First-principles data

We ran PBEsol on polar orthorhombic ZrO2 (space group 29) with a cation-site Ti fraction of 12.5% (stress-free, one quasi-random Zr28Ti4O64 cell, uniform polarization reversal with the polar and spacer layers swapping roles) (remark: not checked against measurements) and found that its E_reversed − E_initial (dopants fixed in place) is -0.4 meV per formula unit and its Ps = ΔP/2 along the c axis is 52.3 μC/cm².
When polar orthorhombic (Pca21) Hf0.5Zr0.5O2 with Sc on 6.25% of the cation sites and compensating vacancies on 1.56% of the O sites ((001) film at +3% biaxial strain, one quasi-random Hf15Zr15Sc2O63 cell, uniform polarization reversal through the tetragonal structure) is calculated with PBEsol (remark: not checked against measurements; the tetragonal structure is no minimum here, so the path may pass by others), the E_reversed − E_initial (dopants fixed in place) is 6.8 meV per formula unit and the Ps = ΔP/2 along the c axis is 39.3 μC/cm².
When the polar Pca2₁ phase of HfO2 with 3.12 cat.% Lu and 3.12 cat.% Ta (stress-free, one quasi-random Hf30LuTaO64 cell, uniform polarization reversal with the polar and spacer layers swapping roles) is calculated with LDA (remark: not checked against measurements), the E_reversed − E_initial (dopants fixed in place) is 0.0 meV per formula unit and the Ps = ΔP/2 along the c axis is 56.8 μC/cm².
We ran r2SCAN on AlN (wurtzite), La content 8.33% of cation sites ((0001) film at -3% biaxial strain, one quasi-random Al44La4N48 cell, uniform polarization reversal through the layered hexagonal structure) (remark: not checked against measurements) and found that its E_reversed − E_initial (dopants fixed in place) is 0.3 meV per formula unit and its Ps = ΔP/2 along the c axis is 141.3 μC/cm².